DFT results

* cubic ZnTe, H_Te center: DD-RSH-CAM (remark: this method missed its lab check on levels) zero phonon line (hole capture at charge -2) 2.33 eV, relaxation energy (hole capture at charge -2) 0.57 eV, mean phonon energy (hole capture at charge -2) 17 meV, lower bound on the Huang Rhys factor (hole capture at charge -2) 33.3, classical barrier to nonradiative capture (hole capture at charge -2) 1.37 eV, emission peak if radiative (hole capture at charge -2) 1.77 eV
* molybdenite (MoS2) (space group P6_3/mmc), Ca_Mo center: hybrid DFT (HSE06) (remark: the carriers may be the host's own) zero phonon line (hole capture at charge -2) 0.79 eV, relaxation energy (hole capture at charge -2) 0.04 eV, emission peak if radiative (hole capture at charge -2) 0.75 eV, emission width at 300 K (hole capture at charge -2) 0.11 eV